{"compound": "(10-10)-oriented Pd₇Cu₄Ga surface", "space_group": "P-3m1", "system": "11.0 Å thick layer", "method": "HSE06", "density of states within about 0.2 eV of the Fermi level [states/eV per atom]": 0.271}
{"compound": "RuPtNi₂Al₂", "space_group": "P4mm", "method": "r2SCAN+rVV10", "density of states within about 0.2 eV of the Fermi level [states/eV per atom]": 0.825}
{"compound": "Mg3Y3Ir2Au", "system": "(10-10) film, about 13 Å thick (on the ordered crystal's own axes), with Sc for the outermost Y", "method": "TASK", "density of states within about 0.2 eV of the Fermi level [states/eV per atom]": 0.551}
{"compound": "(1 0 1)-oriented MgLa₂Cu₂ surface", "space_group": "P4/mbm", "system": "7.0 Å thick layer", "method": "HSE06", "density of states within about 0.2 eV of the Fermi level [states/eV per atom]": 0.692}
{"compound": "(10-10)-oriented Pd₃Ni₃Ge₂Si surface", "space_group": "P-62m", "system": "16.1 Å thick layer", "method": "PBEsol", "density of states within about 0.2 eV of the Fermi level [states/eV per atom]": 0.353}
{"compound": "Ba2In3Bi2", "space_group": "C2/m", "system": "(100) surface, 11.5 Å film", "method": "optB88-vdW", "density of states within about 0.2 eV of the Fermi level [states/eV per atom]": 0.563}
{"compound": "(11-20)-oriented Mn₃Co₃Si₂ surface", "space_group": "R3m", "system": "3.9 Å thick layer", "method": "PBEsol", "remark": "doubtful: the cells may be in different spin or electronic states, so their differences needn't come from the stated change", "density of states within about 0.2 eV of the Fermi level [states/eV per atom]": 0.707, "spin polarisation near the Fermi level [%]": 2.60, "largest spin moment on one atom [μB]": 3.577}
{"compound": "Ta₃IrRh₂", "space_group": "P4/mmm", "method": "r2SCAN", "density of states within about 0.2 eV of the Fermi level [states/eV per atom]": 0.741}
{"compound": "(1 1 0)-oriented Y₅Ag surface", "space_group": "P4/mmm", "system": "10.0 Å thick layer", "method": "PBEsol", "density of states within about 0.2 eV of the Fermi level [states/eV per atom]": 1.615}
{"compound": "(1 0 0)-oriented Ni₂HfGe₂ surface", "space_group": "I4/mmm", "system": "3.8 Å thick layer", "method": "HISS", "density of states within about 0.2 eV of the Fermi level [states/eV per atom]": 0.398}
{"compound": "(1 0 1)-oriented Pt₄PdNi₅ surface", "space_group": "P4/mmm", "system": "10.6 Å thick layer", "method": "r2SCAN", "density of states within about 0.2 eV of the Fermi level [states/eV per atom]": 0.818, "spin polarisation near the Fermi level [%]": -49.74, "largest spin moment on one atom [μB]": 1.151}
{"compound": "(10-10)-oriented Zr₂Ga surface", "space_group": "P6₃/mmc", "system": "12.5 Å thick layer", "method": "r2SCAN+D3(BJ)", "density of states within about 0.2 eV of the Fermi level [states/eV per atom]": 1.138}
{"compound": "Hf₆ZnSn₂", "system": "(10-10)-cut slab, film thickness ~13 Å, plane indexed on the ordered lattice", "method": "vdW-DF3-opt2", "remark": "doubtful: the average over energy may be far from the value at the Fermi level itself, and can even change the other way", "density of states within about 0.2 eV of the Fermi level [states/eV per atom]": 1.063}
{"compound": "La3Ga3Ge", "space_group": "Imm2", "system": "(010) surface, 8.8 Å film", "method": "r2SCAN", "density of states within about 0.2 eV of the Fermi level [states/eV per atom]": 0.778}
{"compound": "Ti2V2C3", "space_group": "C2/m", "system": "(001) surface, 4.9 Å film", "method": "HSE12s", "remark": "doubtful: a missing or small moment may come from starting with too little spin, or none", "density of states within about 0.2 eV of the Fermi level [states/eV per atom]": 0.441}
{"compound": "LaFe2Si", "space_group": "R-3m", "system": "(11-20) surface, 8.1 Å film", "method": "HSE06", "density of states within about 0.2 eV of the Fermi level [states/eV per atom]": 0.486, "spin polarisation near the Fermi level [%]": -36.23, "largest spin moment on one atom [μB]": 2.966}
{"compound": "SnMoS₃Se", "space_group": "C2/m", "system": "2D slab, 1 layer thick", "method": "v2-sregTM", "density of states within about 0.2 eV of the Fermi level [states/eV per atom]": 0.363}
{"compound": "(0 0 1)-oriented MgV₅Ru₆ surface", "space_group": "Immm", "system": "6.3 Å thick layer", "method": "r2SCAN", "density of states within about 0.2 eV of the Fermi level [states/eV per atom]": 1.042}
{"compound": "(1 0 0)-oriented BaCuSi surface", "space_group": "P4/nmm", "system": "4.2 Å thick layer", "method": "rev-vdW-DF2", "remark": "doubtful", "density of states within about 0.2 eV of the Fermi level [states/eV per atom]": 0.611}
{"compound": "V3Mo3Al", "space_group": "P-1", "system": "(001) surface, 11.4 Å film", "method": "PBEsol", "density of states within about 0.2 eV of the Fermi level [states/eV per atom]": 0.954}
{"compound": "(0 1 0)-oriented Bi₂InSbTe₆ surface", "space_group": "Imm2", "system": "12.7 Å thick layer", "method": "PBEsol", "density of states within about 0.2 eV of the Fermi level [states/eV per atom]": 0.515}
{"compound": "TiMo2", "space_group": "I4/mmm", "system": "(110) surface, 6.6 Å film", "method": "r2SCAN", "density of states within about 0.2 eV of the Fermi level [states/eV per atom]": 1.117}
{"compound": "Y4RuCu3", "space_group": "P4/mmm", "system": "(110) surface, 12.0 Å film", "method": "HSE06", "density of states within about 0.2 eV of the Fermi level [states/eV per atom]": 0.710}
{"compound": "(0 1 0)-oriented MnB₄ surface", "space_group": "Pnnm", "system": "10.7 Å thick layer", "method": "r2SCAN", "remark": "doubtful", "density of states within about 0.2 eV of the Fermi level [states/eV per atom]": 0.147, "spin polarisation near the Fermi level [%]": 6.80}
{"compound": "CoPtSi", "space_group": "F-43m", "method": "r2SCAN", "density of states within about 0.2 eV of the Fermi level [states/eV per atom]": 0.434, "mean Fermi velocity [10⁵ m/s]": 6.681}
{"compound": "Sn3Te2S2", "space_group": "C2/m", "method": "HSE06", "density of states within about 0.2 eV of the Fermi level [states/eV per atom]": 0.329}
{"compound": "Ba4TeI4", "space_group": "C2/m", "system": "(010) surface, 7.3 Å film", "method": "PBEsol", "density of states within about 0.2 eV of the Fermi level [states/eV per atom]": 0.713}
{"compound": "(0 1 0)-oriented MnFe₂Co₃ surface", "space_group": "Cmmm", "system": "4.0 Å thick layer", "method": "r2SCAN", "density of states within about 0.2 eV of the Fermi level [states/eV per atom]": 0.625, "spin polarisation near the Fermi level [%]": -50.58, "largest spin moment on one atom [μB]": 3.588}
{"compound": "Hf₂Ni₄ZnGa", "system": "(10-10)-cut slab, ~10 Å thick, outermost Ni replaced by Pt", "method": "MS-B86bl", "remark": "doubtful", "density of states within about 0.2 eV of the Fermi level [states/eV per atom]": 0.440}
{"compound": "(0 1 0)-oriented Mg₂Ag₃In surface", "space_group": "Cmmm", "system": "20.8 Å thick layer", "method": "LDA", "density of states within about 0.2 eV of the Fermi level [states/eV per atom]": 0.293}
{"compound": "(0001)-oriented beta-Po surface", "system": "12.6 Å thick layer", "method": "SG4", "remark": "doubtful", "density of states within about 0.2 eV of the Fermi level [states/eV per atom]": 0.794}
{"compound": "(1 0 1)-oriented IrIn₂ surface", "space_group": "I4/mcm", "system": "8.5 Å thick layer", "method": "HSE03+SOC", "density of states within about 0.2 eV of the Fermi level [states/eV per atom]": 0.511}